Computed values

[BLYP+D3(BJ)] AlSe in P63mc, sheet, 4 layers: ionization potential (IP) = 4.84 eV
[DFT-PBEsol] trigonal ordered In0.5Al0.5As0.25Sb0.75(11-20) surface in #156, 8.8 Å thin film: ionization potential (IP) = 4.98 eV
[DFT-r2SCAN] tetragonal Rb2PdH4(100) surface in #139, 15.0 Å thin film: ionization potential (IP) = 4.71 eV
[rVV10] triclinic MgBi2F12 in #2, freestanding sheet, 1L: ionization potential (IP) = 10.59 eV
[DFT-r2SCAN] orthorhombic Sr2ZrO4(010) surface in #55, 5.1 Å thin film: ionization potential (IP) = 4.23 eV
[optB88-vdW] LiAlP2S6, tellurium replacing phosphorus in a sheet, 1 out of 8: ionization potential (IP) = 5.48 eV
[DFT-PBEsol] hexagonal ScGaO3(10-10) surface in #194, 5.7 Å thin film: ionization potential (IP) = 5.79 eV
[DFT-r2SCAN] orthorhombic InBr2(001) surface in #52, 5.2 Å thin film: ionization potential (IP) = 6.69 eV
[DFT-r2SCAN] Na3LiWO5 in P-1, (110) surface, 8.7 Å film: ionization potential (IP) = 5.19 eV
[GAM] rhombohedral KBiSeTe(11-20) surface in #160, 8.7 Å thin film: ionization potential (IP) = 4.39 eV
[DFT-HSE06] monoclinic RbNaMgO2(001) surface in #15, 9.3 Å thin film: ionization potential (IP) = 4.22 eV
[DFT-HSE06] trigonal ordered Ga0.25Al0.75P0.5As0.5(11-20) surface in #156, 3.9 Å thin film: ionization potential (IP) = 6.25 eV
[DFT-HSE06] Li2O, (311)-oriented film, t ≈ 14 Å, outermost Li atoms replaced with Ag: ionization potential (IP) = 5.07 eV
[DFT-r2SCAN] monoclinic HfO2(110) surface in #12, 8.9 Å thin film: ionization potential (IP) = 7.46 eV
[DFT-PBEsol] orthorhombic KPbF2Br(100) surface in #63, 11.9 Å thin film: ionization potential (IP) = 6.24 eV
[PBEsol+D3(BJ)] orthorhombic ordered BaS0.2Se0.8(100) surface in #71, 6.9 Å thin film: ionization potential (IP) = 3.47 eV
[HSEsol] tetragonal Hg2SiS4(101) surface in #121, 15.1 Å thin film: ionization potential (IP) = 6.87 eV
[MVS] tetragonal Cs2MgCl4(100) surface in #139, 5.1 Å thin film: ionization potential (IP) = 6.33 eV
[HISS+SOC] BaTiO3 in C2/m, (001) surface, 6.0 Å film: ionization potential (IP) = 7.09 eV
[vdW-DF3-opt2] CuBi3O6 in P2/m, (110) surface, 6.3 Å film: ionization potential (IP) = 5.39 eV
[sX-LDA] orthorhombic MgCd2O3(100) surface in #36, 10.5 Å thin film: ionization potential (IP) = 6.71 eV
[HLE17] As2O3, germanium replacing arsenic (site 2 of 2) in a sheet, 1 out of 8 (remark: doubtful): ionization potential (IP) = 7.51 eV
[r²SCAN+D3(BJ)] orthorhombic Cs2IrOCl5(001) surface in #63, 17.3 Å thin film: ionization potential (IP) = 6.46 eV
[r²SCAN+D3(BJ)] rhombohedral GeP in #160, freestanding sheet, N = 4 layers (remark: doubtful): ionization potential (IP) = 4.91 eV
[optPBE-vdW] Ga3B2NP4 in R3m, (11-20) surface, 3.4 Å film: ionization potential (IP) = 5.85 eV
[DFT-r2SCAN] monoclinic LaAuO3(100) surface in #11, 3.8 Å thin film: ionization potential (IP) = 4.28 eV
[DFT-PBEsol] Pb2CdSe3 in P-3m1, (10-10) surface, 3.6 Å film: ionization potential (IP) = 4.47 eV
[DFT-r2SCAN] VSi2O6 in C2/c, (001) surface, 5.0 Å film: ionization potential (IP) = 5.98 eV
[r²SCAN+D3(BJ)] monoclinic Hf2Pt3S7Se3 in #8, freestanding sheet, N = 2 layers (remark: doubtful): ionization potential (IP) = 5.68 eV
[TM] tetragonal ordered Ga0.6Al0.4As(100) surface in #119, 4.0 Å thin film: ionization potential (IP) = 5.46 eV
[DFT-HSE06] orthorhombic Cd2ZnS2Te(010) surface in #44, 8.4 Å thin film: ionization potential (IP) = 5.58 eV
[TM] tetragonal Cs2SnCl2At2(100) surface in #139, 8.3 Å thin film: ionization potential (IP) = 4.63 eV